Calculated properties

r2SCAN predicts that the orthorhombic AlMo2W (010) surface (Ama2) (outermost layer half a plane of Al, subsurface WMo) has a surface energy of 3.07 J/m2.

r2SCAN predicts that the (010) surface of Na3Ca2BiO6 (Fddd) (ending in O over Na3Ca2BiO4) has a surface energy of 0.76 J/m2.

r2SCAN predicts that the monoclinic Ni7Co3 (510) surface (C2/m) (outermost layer Ni7Co3, subsurface Ni7Co3) has a surface energy of 2.18 J/m2.

r2SCAN gives the monoclinic Ti2In2O7 (111) surface (C2/m) (outermost layer O, subsurface O and In) a surface energy of 1.11 J/m2.

r2SCAN gives the η-Sn4Au (110) surface (Ccce) (outermost layer Sn, subsurface Sn) a surface energy of 0.43 J/m2.

r²SCAN+U+rVV10 gives the monoclinic WRb2Cl6 (001) surface (C2/m) (outermost layer RbCl3, subsurface W) a surface energy of 0.17 J/m2.

r2SCAN predicts that the (001) surface of CaGeO3 wollastonite (P-1) (ending in O over Ca and GeO) has a surface energy of 0.71 J/m2.

r2SCAN predicts that the C11b Ni2Ta (001) surface (outermost layer Ni, subsurface Ta) has a surface energy of 2.71 J/m2.

r2SCAN gives the (110) surface of B2 RuAl (Pm-3m) (ending in RuAl over RuAl) a surface energy of 2.44 J/m2.

r2SCAN gives the orthorhombic CdMg3O4 (010) surface (Pmn21) (outermost layer MgCdO, subsurface O) a surface energy of 1.23 J/m2.

r²SCAN+U gives the monoclinic Y3VO8H3 (12-1) surface (P21/m) (outermost layer H (out of O3H2), subsurface OH, O3H (out of O3H2) and VO) a surface energy of 0.80 J/m2.

r2SCAN gives the (100) surface of Tb2Mo3Si4 (P21/c) (ending in Si over Tb) a surface energy of 1.62 J/m2.